DFT results

PBEsol predicts that GaAlNAs [P3m1] has a lattice parameter a of 3.565 Å, a length of lattice vector c of 5.990 Å, a volumetric mass density of 4.674 g/cc, a mean distance to the closest neighbouring atom of 2.060 Å and a smallest interatomic separation of 1.881 Å.
PBE predicts that the (11-20) surface plane of zinc silicon nitride [R-3m] (5.7-Å-thick slab) has a CBM depth below vacuum of 4.28 eV.
LDA predicts that the neutral Ta vacancy in HfTaNbC<sub>3</sub> [P3m1] (relative to the pure elements, supercell of 24 atoms) (remark: doubtful: it includes the strain energy of another functional's geometry) has a formation energy of 6.71 eV.
PET-OMat-S (machine-learned potential) gives Hf<sub>4</sub>PtCd [C2/m] an E<sub>f</sub> of -0.38 eV/atom.
PBEsol predicts that the (100) surface of GeSc2Se2Te2 [Imm2] (14.0 Å film) has a calculated band-gap energy of 0.27 eV.
r2SCAN gives Cd substituting for Sc (site 1 of 2) in GaSc3O6 [R-3] (1 in 12) a substitution energy of 8.58 eV.
r2SCAN gives a substitutional P dopant (site 2 of 2) in R8 germanium (1/32 substitution) a lattice parameter a of 9.879 Å, a length of lattice vector c of 5.926 Å, an average bond length at the dopant site (4 nearest neighbors) of 2.452 Å and a volume change per atom of 0.021 %.
PBE predicts that ordered Ga<sub>0.25</sub>Al<sub>0.75</sub>As<sub>0.25</sub>Sb<sub>0.75</sub> [R3m] has a bulk modulus B<sub>0</sub> of 51 GPa.
PBE gives the neutral Ag vacancy in K<sub>2</sub>AgBi [Cmcm] (relative to the pure elements, supercell of 32 atoms) (remark: doubtful: the k-mesh, or the interpolation on it, may be too coarse) a formation energy of 0.76 eV.
PBEsol predicts that MnFeAl<sub>2</sub> [P4/mmm] has a cell volume per atom of 12.1 Å3/atom.
PBE+D3(BJ) gives the (100) surface plane of ordered Ge<sub>0.5</sub>Si<sub>0.5</sub>O<sub>2</sub> [P2<sub>1</sub>] (13.2-Å-thick slab) an IP of 6.82 eV.
PBEsol gives the (100) surface plane of CdZn<sub>2</sub>S<sub>2</sub>Se [Imm2] (7.9-Å-thick slab) a surface energy γ of 0.41 J/m2.
PBE gives the (010) surface plane of TiAlAs [Fdd2] (4.4-Å-thick slab) a mean distance to the closest neighbouring atom of 2.576 Å, a film thickness (nucleus to nucleus) of 2.752 Å and a smallest interatomic separation of 2.532 Å.
r2SCAN gives CdAl<sub>2</sub>S<sub>2</sub>O<sub>2</sub> [Imma] (remark: doubtful: the cell and its end members may not have kept one structure) an energy of mixing ΔE<sub>mix</sub> (reference states: CdAl<sub>2</sub>O<sub>4</sub> and CdAl<sub>2</sub>S<sub>4</sub>, both in space group Fd-3m) of 212.6 meV atom⁻¹.
PBE predicts that the neutral As vacancy (site 1 of 6) in Al<sub>12</sub>As<sub>9</sub>SbP<sub>2</sub> [Pm] (24-site supercell) has an average outward relaxation of the first-neighbor shell around the defect of -0.172 Å and a maximum host-atom displacement of 0.564 Å.
LDA gives a two-dimensional (2D) nanosheet of lead iodide [Cmce] (3-layer-thick film) an IP of 6.39 eV.